Computed values

According to DD-PBE0 on HSE06 geometries, the C_Si–Mg_Si pair in α-quartz silicon(IV) oxide (charge -1, spin 1/2, about C1 symmetry, nucleus: O with 2 Si at 1.61 to 1.62 Å, 2.52 Å from the atom with the most spin) has a Fermi contact hyperfine coupling a_iso of ¹⁷O of -17.1 MHz, an anisotropic ¹⁷O hyperfine coupling constant b (A∥ = a + 2b) of -6.32 MHz, a quadrupolar coupling constant χ of oxygen-17 of -5.40 MHz and a local spin population from Voronoi analysis of 0.031 electrons.